First-principles data

A surface Hf atom (bonded to 4 O and 2 F, and to N of the adsorbate; 1.0 Å below the adsorbate-free surface's top heavy atom) beside intact adsorbed aniline on (001) facet of monoclinic-phase HfO₂, fluorinated to 7.6 bridging F per nm² (coverage 0.95 × 10¹⁴ cm⁻²) was studied in r2SCAN ΔSCF on r2SCAN+rVV10 geometries (remark: its lab check passed, but had no case like this; one of several forms of this termination; the surface is metastable, as it has a lower form; its calibration, in a metal, may not carry over; less sure for a transition metal in a compound), where its binding energy E_b of the hafnium 4f7/2 level with respect to the vacuum level of the surface without adsorbates (calibrated to one measured line) equals 22.52 eV.